Simulation summary

At the PBE+D3(BJ) level, the (10-10) surface plane of wurtzite HgTe (#186) (16.0 Å thick layer) shows an ionization potential of 4.80 eV. Experimentally, HgTe (F-43m) has an ionisation energy of 5.5 eV (photoelectric threshold).
According to r2SCAN+D3(BJ), Cl substituting for S in Bi2Sb2STe5 (Pm) (1 in 4) has a lattice constant a of 7.401 Å, a lattice constant b of 4.351 Å, a lattice constant c of 10.51 Å, a mean distance from the doped site to its 3 nearest neighbours of 3.012 Å and a change in volume per atom of 0.465 %.
At the LDA level, a (111) film of Au (about 12 Å thick, with Cu for the outermost Au) shows a work function of 4.85 eV.
At the LDA level, a 2D sheet of SbGaSe2Te (#160) (N = 3 layers) (remark: doubtful: it includes the strain energy of another functional's geometry) shows a cleavage energy of 0.34 J/m².
At the r2SCAN level, NbTaAsP (#7) shows a formation energy of -0.87 eV per atom.
At the r2SCAN+D3(BJ) level, a 2D sheet of TiHfSe2Te2 (#6) (1L nanosheet) shows a cleavage energy of 0.37 J/m².
At the r2SCAN level, Nb_{W}^0 in WNbSe2Te2 (#187) (supercell size: 24 atoms, reference: pure elements) (remark: doubtful: it includes the strain energy of another functional's geometry) shows a formation energy of -1.67 eV.
At the MACE-MPA-0 (machine-learned potential) level, MnRuP2 (Pmn21) shows a formation energy of -0.63 eV per atom.
At the MACE-MPA-0 (machine-learned potential) level, Pd2Ni3Ir3Si8 (Cm) shows a volume of 13.7 Å³ per atom.
At the PBEsol level, the (11-20) surface plane of MoWN2 (#156) (7.3 Å thick layer) shows a mean distance to the nearest neighbour of 1.975 Å, a distance between the film's outermost nuclei of 6.163 Å and a shortest distance between two atoms of 1.921 Å.
According to PBE0@PBE, GaInSSe (#160) has a calculated band gap of 1.63 eV.
According to PBE, the (11-20) surface plane of RuMo (#187) (4.2 Å thick layer) has a work function of 4.05 eV.